Computed values

PET-OMAD-S (machine-learned potential) gives Ti₂WS₆ (C2/m) (remark: doubtful: it includes the strain energy of another functional's geometry) a formation energy per atom of -1.09 eV per atom. LDA predicts that Sn₃VSe₈ (P-3m1) (remark: doubtful: it includes the strain energy of another functional's geometry) has a formation energy per atom of -0.35 eV per atom. PBEsol predicts that In₆CuCoPd₈ (I4/mmm) has a formation energy per atom of -0.39 eV per atom. PET-OMAD-S (machine-learned potential) predicts that Sn₂CdPbTe₄ (P2/m) has a formation energy per atom of -0.30 eV per atom. HSE06 gives CaAuP (P63/mmc) (remark: doubtful: it includes the strain energy of another functional's geometry) a formation energy per atom of -0.94 eV per atom. MACE-MPA-0 (machine-learned potential) predicts that InAu₂Ag₆ (Immm) has a formation energy per atom of -0.07 eV per atom. r2SCAN predicts that WPbO₄ (I4₁/amd) has a formation energy per atom of -2.03 eV per atom. Experimentally, WPbO4 (I41/a) has a formation enthalpy of -1122 kJ/mol (298 K). MACE-MPA-0 (machine-learned potential) gives ZnPdLa₂O₆ (R-3) a formation energy per atom of -2.31 eV per atom.